Simulation summary

PBE0@PBE run on t-hafnium(IV) oxide(101) surface, film thickness 8.8 Å finished: theoretical smallest direct gap = 7.040 eV [expt.: bulk HfO2 (phase not stated): smallest direct gap 5.9 eV]
HSE06@PBE run on HfSiO4 (I41/amd) finished: theoretical smallest direct gap = 7.892 eV
vdW-DF-cx run on Al5P3As2 (Imm2), (100) surface, 5.9 Å film finished: theoretical smallest direct gap = 0.544 eV
HSEsol run on Sc2BiO4Br (P4/mmm), (101) surface, 7.2 Å film finished: theoretical smallest direct gap = 4.233 eV
HSEsol run on ordered Sc0.5In0.5N, (11-20)-oriented film, with a thickness of about 7 Å finished: theoretical smallest direct gap = 2.391 eV
DFT-HSE06 run on ordered AlP0.5As0.25Sb0.25(11-20) surface (R3m, rhombohedral), film thickness 6.1 Å (remark: doubtful: the step to a band edge, which was taken from another method's bands, may not hold here) finished: theoretical smallest direct gap = 0.685 eV
DFT-PBEsol run on MgTe3(100) surface (P-421m, tetragonal), film thickness 3.9 Å finished: theoretical smallest direct gap = 1.032 eV
r²SCAN+rVV10 run on GeBi2Te4 (R-3m, rhombohedral), two-dimensional structure, 1 monolayer finished: theoretical smallest direct gap = 1.245 eV [expt.: bulk GeBi2Te4 (R-3m): band gap 0.18 eV]